{"formula": "adsorbed CHCOH on Al/Ru-terminated RuAl(110)", "xc": "optB88-vdW//rev-vdW-DF2", "remark": "the same calculation in rev-vdW-DF2 missed its lab check", "ΔE_ads (negative for stable adsorption) [eV]": -3.29, "formation energy relative to CH₄(g), H₂O(g) and H₂(g) [eV]": 2.14}
{"formula": "polar orthorhombic (Pca21) Hf0.5Zr0.5O2 with Al on 6.25% of the cation sites and W on 3.12% of the cation sites", "case": "stress-free, one quasi-random Zr15Hf14Al2WO64 cell, uniform polarization reversal through the tetragonal structure", "xc": "r2SCAN+rVV10", "remark": "this method missed its lab check; the tetragonal structure is distorted; real films switch at far lower fields", "forward-switching intrinsic Ec, from the steepest gradient of the energy–polarization path [MV/cm]": 6.9, "backward intrinsic coercive field (maximum-slope estimate from the switching path) [MV/cm]": 8.6}
{"formula": "initially bare Si(100), with buckled dimers (p(2×2)), after adsorbing 6.8 HBr per nm²", "case": "removal of one surface atom as SiBr2(g), 1.18 nm² cell", "xc": "HSE06//r2SCAN+rVV10", "remark": "not checked against measurements; a rebuilt layer, which a real surface needn't reach; an upper bound", "removal energy at the easiest site found, with any ligands taken from the surface [eV]": 1.35}
{"formula": "restructured clean β-Ga₂O₃(010) after a surface uptake of 15.3 HCl nm⁻²", "case": "A = 1.37 nm² per surface cell", "xc": "r2SCAN+rVV10", "remark": "a rebuilt layer, which a real surface needn't reach", "Q_Bader (mean, before modification) of surface O that ends up bonded to 1 added H [e]": -1.28, "mean O–Ga back-bond length before modification, for back bonds that stay intact, surface O bonded to 1 of the added H [angstrom]": 1.911}
{"formula": "the gas-phase dissociative electron attachment e⁻ + CoCl2(SMe2) → CoCl(SMe2)⁻ (as loosely held pieces) + Cl", "xc": "CCSD(T)//ωB97X-D3(BJ)", "remark": "not checked against measurements; a ground state's spin is unsure", "thermodynamic energy threshold E_thr at 0 K [eV]": 2.88}
{"formula": "SiMe3(NMe2) adsorbed on α-quartz SiO2(10-10) with 7.6 vicinal silanols per nm²", "case": "intact molecule, surface coverage 0.76 nm^-2", "xc": "r2SCAN+rVV10", "remark": "this method missed its lab check; at best metastable, as a reacted form is lower in r2SCAN+rVV10", "binding energy to the surface (negative if bound) [eV]": -0.95}
{"formula": "a Si vacancy near the interface of nitrided SiO2 on Si0.75Ge0.25(110) strained to Si", "case": "2.7 Å into the Si0.75Ge0.25 from interface 1, at a site bonded to 2 Ge + 2 Si", "xc": "HISS", "remark": "one site in one model; shallow levels aren't counted; a nearby site is lower; a lower state of another sort isn't counted; the defect moves or rebonds away from this site; includes a wider rearrangement of the stack; its rebonding leaves an atom further out short of a bond", "energetically favoured charge state with EF at the top of the Si₀.₇₅Ge₀.₂₅ valence band [e]": 1, "stable charge state for the Fermi level at the Si₀.₇₅Ge₀.₂₅ conduction band minimum [e]": -1}
{"formula": "C* on Al-terminated Al₃Ta(110)", "case": "C coverage 1.4 atoms/nm², lowest-energy site", "xc": "rev-vdW-DF2", "height of the carbon atom over the uppermost atoms of the pristine surface [angstrom]": 0.20, "distance between C and the closest Al atom [angstrom]": 1.99, "distance between C and the closest Ta atom [angstrom]": 2.04, "QTAIM charge of C [e]": -2.33}
{"formula": "HfZrO₄", "sg": "Pc, #7", "case": "defect pair of an interstitial H atom and La replacing Hf, polar orthorhombic phase, Hf and Zr in alternate (001) planes, charge +1, spin 1/2, about C1 symmetry, nucleus: La with 8 O at 2.30 to 2.94 Å and 1 H at 2.92 Å, part of the defect, 2.31 Å from the atom with the most spin", "xc": "r2SCAN on HSE06 geometries", "remark": "a lower, rearranged state exists; the isotropic part lacks core polarization", "A_iso(¹³⁹La) [MHz]": 137, "b(¹³⁹La) (A∥ = a_iso + 2b) [MHz]": 51.3}
{"formula": "monoclinic HfO₂", "sg": "P2₁/c, #14", "case": "defect pair of Nb replacing Hf and C replacing O, q = 0, S = 1/2, 4-fold coordinated O site with a mean Hf–O distance of 2.20 Å, approximate C1 symmetry", "xc": "DD-PBE0 on HSE06 geometries", "remark": "this charge is never the stable one", "total net spin on carbon atoms [electrons]": 0.69, "total net spin on hafnium atoms [electrons]": 0.10, "total net spin on niobium atoms [electrons]": -0.01, "total net spin on oxygen atoms [electrons]": 0.22}
{"formula": "InP", "sg": "F4̄3m, #216", "case": "Fe substituting for In at the In core of a 30° Shockley partial, Burgers vector 1/6⟨112⟩, line along ⟨110⟩, glide plane (111), core structure: glide set, with its core atoms paired along the line, one defect per 16.7 Å of line", "xc": "r2SCAN", "distance between iron and its closest atom in the bulk, charge -1 [angstrom]": 2.38, "Löwdin charge of Fe in the bulk, charge state -1 [e]": 0.98, "Hirshfeld-projected atomic moment of iron in the bulk for defect charge -1 [μB]": 3.34}
{"formula": "the reaction Al(CH3)3* → Al(CH3)2* + CH3* on Al/Ir-terminated IrAl(110) precovered with 9.8 F per nm²", "case": "1.02 nm² cell", "xc": "rev-vdW-DF2", "remark": "this method missed its lab check on clean surfaces' barriers; the surface itself rearranges; the layer rearranges into a higher form than its reference, and a lower one may exist; an adsorbed state may be short-lived; it may split as it lands; the layer has a lower arrangement that the search missed; the search may have missed a lower arrangement of the layer; may include a further rebuilding of the surface; an earlier saddle may be higher", "barrier height from the adsorbed reactant to the transition state [eV]": 0.15}